With HSE06+SOC, we obtain for B substituting for Si on the film side of the a-Ti0.33(Si,Ge)0.67/Si0.5Ge0.5 contact (site 2, coordinated to 2 Ti, 1 Ge and 2 Si, sample 2) a segregation energy relative to the bulk of -0.416 eV and a ΔSBH for electrons of 0.0379 eV. Calculations on selenium incorporated in the film on the silicon site surrounded by 7 titanium and 2 silicon atoms (site 8) in sample 11 of silicon contacted with amorphous Ti0.50Si0.50 with r²SCAN (VASP, relaxed) yield a segregation energy relative to the bulk of -0.967 eV, a ΔSBH for electrons of 0.00723 eV and a volume expansion caused by the dopant of 2.91 Å3. Calculations on silicon contacted by amorphous Ni0.50Si0.50 (sample 4) with Sb in place of Si at site 3 of plane 3 (4 neighboring Si atoms) with r²SCAN (VASP, relaxed) yield a segregation energy relative to the bulk of -0.754 eV, a ΔSBH for electrons of -0.694 eV and a volume expansion caused by the dopant of 8.53 Å3. With PET-MAD (a learned potential, unrelaxed), we obtain for Sb_Ge at the a-Ti0.50(Si,Ge)0.50/Si0.5Ge0.5 contact (plane 5, site 4, 2 Ge + 2 Si neighbours, sample 2) a segregation energy relative to the bulk of 0.00697 eV. Calculations on Ga for Si in plane 1 (site 1, with 2 Ge and 2 Si as neighbours) at a contact of amorphous Ti0.50(Si,Ge)0.50 on Si0.5Ge0.5, sample 11 with PET-MAD (a learned potential, unrelaxed) yield a segregation energy relative to the bulk of -0.22 eV. Calculations on wide sample 3 of the a-Ti0.50(Si,Ge)0.50/Si0.5Ge0.5 contact stack with As in place of Si in the film (site 7, coordination shell of 7 Ti, 2 Ge and 1 Si) with HSE06+SOC yield a segregation energy relative to the bulk of -1.20 eV and a ΔSBH for electrons of -0.00929 eV. With r²SCAN (VASP, relaxed), we obtain for Sn_Si at the a-Ti0.50Si0.50/Si contact (sample 23, plane 2, site 4, neighbours: 2 Ti, 3 Si) a segregation energy relative to the bulk of -0.99 eV, a ΔSBH for electrons of -0.00598 eV and a volume expansion caused by the dopant of 8.37 Å3. Calculations on S for Si in plane 1 (site 2, with 2 Ge and 2 Si as neighbours) at a contact of amorphous Ti0.50(Si,Ge)0.50 on Si0.5Ge0.5, wide sample 1 with PET-MAD (a learned potential, unrelaxed) yield a segregation energy relative to the bulk of -1.69 eV. Calculations on Se_Ge at the a-Ti0.50(Si,Ge)0.50/Si0.5Ge0.5 contact (plane 4, site 4, 3 Ge + 1 Si neighbours, sample 2) with r²SCAN (VASP, relaxed) yield a segregation energy relative to the bulk of -0.439 eV, a ΔSBH for electrons of -0.319 eV and a volume expansion caused by the dopant of 6.47 Å3. Calculations on the S_Si defect with 6 Ti and 3 Si in its coordination shell at site 6 in plane 1 of the Si/a-Ti0.50Si0.50 junction (wide sample 8) with PET-MAD (a learned potential, unrelaxed) yield a segregation energy relative to the bulk of -0.867 eV. With r²SCAN (VASP, relaxed, k points: 4), we obtain for substitutional As on Si site 3 of plane 5, with 4 Si nearest neighbors, in wide sample 2 of an amorphous Ti0.50Si0.50 contact to Si a segregation energy relative to the bulk of -0.142 eV, a ΔSBH for electrons of -0.306 eV and a volume expansion caused by the dopant of -0.0323 Å3. With PET-MAD (a learned potential, unrelaxed), we obtain for Sb for Si in the film (site 4, with 7 Ti and 3 Si as neighbours) at a contact of amorphous Ti0.50Si0.50 on Si, sample 3 a segregation energy relative to the bulk of 1.24 eV. Calculations on Sn substituting for Si in atomic plane 4 of the interface between amorphous Ti0.33(Si,Ge)0.67 and Si0.5Ge0.5 (site 2, 4 Si nearest neighbours, sample 3) with r²SCAN (VASP, relaxed, spin orbit: False) yield a segregation energy relative to the bulk of 0.104 eV, a ΔSBH for electrons of -0.0228 eV and a volume expansion caused by the dopant of 7.59 Å3. With r²SCAN (VASP, relaxed), we obtain for P_Ge at the a-Ti0.33(Si,Ge)0.67/Si0.5Ge0.5 contact (plane 3, site 3, 3 Ge + 1 Si neighbours, sample 4) a segregation energy relative to the bulk of -0.219 eV, a ΔSBH for electrons of -0.320 eV and a volume expansion caused by the dopant of -2.48 Å3. With r²SCAN (our DFT code, unrelaxed), we obtain for P for Si in plane 5 (site 1, with 4 Si as neighbours) at a contact of amorphous Co0.50Si0.50 on Si, sample 1 a segregation energy relative to the bulk of -0.591 eV and a ΔSBH for electrons of -0.890 eV. With r²SCAN (VASP, relaxed), we obtain for P_Si at the a-Ti0.50Si0.50/Si contact (sample 11, plane 2, site 1, neighbours: 1 Ti, 4 Si) a segregation energy relative to the bulk of -0.334 eV, a ΔSBH for electrons of -0.110 eV and a volume expansion caused by the dopant of -0.282 Å3. With PET-MAD (a learned potential, unrelaxed), we obtain for substitutional B on Si site 1 of plane 3, with 4 Si nearest neighbors, in wide sample 1 of an amorphous Ti0.50Si0.50 contact to Si a segregation energy relative to the bulk of -0.401 eV. Calculations on silicon contacted by amorphous Ti0.50Si0.50 (sample 3) with In in place of Si at site 2 of plane 3 (4 neighboring Si atoms) with r²SCAN (VASP, relaxed) yield a segregation energy relative to the bulk of -1.33 eV, a ΔSBH for electrons of 0.379 eV and a volume expansion caused by the dopant of 11.0 Å3. With HSE06+SOC, we obtain for Al for Si in the film (site 3, with 5 Ti and 2 Si as neighbours) at a contact of amorphous Ti0.33Si0.67 on Si, sample 1 a segregation energy relative to the bulk of -1.36 eV and a ΔSBH for electrons of -0.0303 eV. With PET-MAD (a learned potential, unrelaxed), we obtain for Ga for Si in plane 1 (site 1, with 4 Si as neighbours) at a contact of amorphous Zr0.50Si0.50 on Si, sample 3 a segregation energy relative to the bulk of -0.066 eV. Calculations on Ga in a void of the film (site 3, with 1 Ti and 6 Si as neighbours) at a contact of amorphous Ti0.50Si0.50 on Si, sample 22 with PET-MAD (a learned potential, unrelaxed) yield a segregation energy relative to the bulk of 1.97 eV. With PET-MAD (a learned potential, unrelaxed), we obtain for In_Ge at the a-Ni0.50Ge0.50/Ge contact (sample 4, plane 1, site 3, neighbours: 2 Ni, 3 Ge) a segregation energy relative to the bulk of -0.155 eV. Calculations on silicon contacted by amorphous Pt0.50Si0.50 (sample 3) with P in place of Si at site 1 of plane 4 (4 neighboring Si atoms) with r²SCAN (VASP, relaxed) yield a segregation energy relative to the bulk of -0.65 eV, a ΔSBH for electrons of -0.914 eV and a volume expansion caused by the dopant of -0.358 Å3. With r²SCAN (VASP, relaxed, k points: 4, spin orbit: False), we obtain for germanium contacted by amorphous Ti0.50Ge0.50 (sample 1) with Sb in place of Ge at site 1 of plane 4 (4 neighboring Ge atoms) a segregation energy relative to the bulk of -0.317 eV, a ΔSBH for electrons of -0.550 eV and a volume expansion caused by the dopant of 9.12 Å3.